DFT results

- N3TiZr2 (space group P-62c): LAK (remark: doubtful: it includes the strain energy of another functional's geometry) mixing enthalpy with respect to P-62m TiN and P-62m ZrN 54.72 meV per atom